Computed values

first transition state in the aqueous cleavage of the Si-N bond of Si(OH)3-NH2 (a cluster model of silicon nitride) by OH⁻ with N(CH3)4⁺, 3 further explicit waters, etchant at 1 mol/L, its parts already together, associative path; at this point: Si-O forms
functional: B3LYP-D4/C-PCM
Si–N_LG distance (LG: leaving group): 1.726 angstrom
imag. freq. (abs. value): 131 cm-1
forming Si–O bond distance: 2.463 angstrom
∠(incoming group···central atom–leaving group): 79 °